Calculated properties

At the transition-state theory on optB88-vdW//r2SCAN+rVV10 level, SiH2I2 adsorbed on a full inhibitor layer of (dimethylamino)trimethylsilane (bound by SiMe3(NMe2) + H* → SiC3H9* + C2H7N; 0.7 per nm²) on SiOCH, modeled as methylated amorphous SiO2 with 2.8 Si-CH3 and 1.4 OH per nm² (1.45 nm² cell, gas at 10 Pa) (remark: not checked against measurements; one patch of a glass that a learned potential made; the slab may have a lower form; with estimated vibrations) shows a log10 of the equilibrium fractional coverage by the intact molecule at 400 °C, ignoring reactions of -8.5. According to transition-state theory on rev-vdW-DF2//r2SCAN+rVV10, bis(ethylbenzene)molybdenum adsorbed on a full inhibitor layer of ethanol (bound by EtOH + OH* → C2H5O* + H2O; 5.4 per nm²) on a-Al2O3 (7.2 OH/nm²) (1.11 nm² cell, gas at 10 Pa) (remark: not checked against measurements; crowded by its periodic images; one patch of a glass that a learned potential made; the slab has a lower form; with estimated vibrations) has a log10 of the equilibrium fractional coverage by the intact molecule at 250 °C, ignoring reactions of -9.1. According to transition-state theory on HSE06-D3(BJ)//r2SCAN+rVV10, (cyclopentadienyl)tris(dimethylamido)hafnium adsorbed on a full inhibitor layer of benzenethiol (bound by PhSH + NH2* → C6H5S* + NH3; 3.4 per nm²) on amorphous Si3N4 with 4.3 NH2 and 4.3 NH per nm² (1.16 nm² cell, gas at 10 Pa) (remark: not checked against measurements; one patch of a glass that a learned potential made; the slab has a lower form; with estimated vibrations) has a log10 of the equilibrium fractional coverage by the intact molecule at 250 °C, ignoring reactions of -8.6. At the transition-state theory on optB88-vdW//r2SCAN+rVV10 level, tricarbonyl(1,3-cyclohexadiene)ruthenium adsorbed on a full inhibitor layer of 3-hexyne (bound by hexyne → C6H9* + ½ H2; 3.2 per nm²) on clean (0001) surface of ruthenium (1.57 nm² cell, gas at 10 Pa) (remark: not checked against measurements; with estimated vibrations) shows a log10 of the equilibrium fractional coverage by the intact molecule at 250 °C, ignoring reactions of -9.2. At the transition-state theory on r2SCAN+rVV10 level, MoOCl4 adsorbed on a full inhibitor layer of trimethoxy(propyl)silane (bound by Si(nPr)(OMe)3 → SiC5H13O2* + CH2O* + ½ H2; 2.0 per nm²), less one molecule per cell, on bare W(110) (1.48 nm² cell, gas at 10 Pa) (remark: not checked against measurements; the reference layer relaxed to a lower form; with estimated vibrations) shows a log10 of the equilibrium fractional coverage by the intact molecule at 400 °C, ignoring reactions of 0.0. According to transition-state theory on ωB97M-V//r2SCAN+rVV10, (cyclopentadienyl)tris(dimethylamido)hafnium adsorbed on a full inhibitor layer of bis(dimethylamino)dimethylsilane (bound by SiMe2(NMe2)2 + H* → SiC4H12N* + C2H7N; 1.7 per nm²), less one molecule per cell, on amorphous HfO2 with 6.7 OH per nm² (1.19 nm² cell, gas at 10 Pa) (remark: not checked against measurements; one patch of a glass that a learned potential made; with estimated vibrations) has a log10 of the equilibrium fractional coverage by the intact molecule at 250 °C, ignoring reactions of -0.9. According to transition-state theory on r2SCAN+rVV10, MoCl5 adsorbed on a full inhibitor layer of HCOOH (bound by HCOOH → CHO2* + ½ H2; 5.6 per nm²), less one molecule per cell, on clean TiN(100) surface (1.78 nm² cell, gas at 10 Pa) (remark: not checked against measurements; with estimated vibrations) has a log10 of the equilibrium fractional coverage by the intact molecule at 400 °C, ignoring reactions of 0.0.